Calculated properties

crystal; functional; remark; 300 °C reverse rate constant per site at unit coverages, log10(k/s⁻¹)
reaction RuCp2* + O* → Ru(Cp)* + cyclo[CH(O)CHCHCHCH]* on Ru(10-15); harmonic transition-state theory on r2SCAN+rVV10//rev-vdW-DF2; "the same calculation in rev-vdW-DF2 missed its lab check on barriers; an adsorbate's ring lies on the surface, and has nearly left its metal; only an estimate, as no saddle converged"; -8.4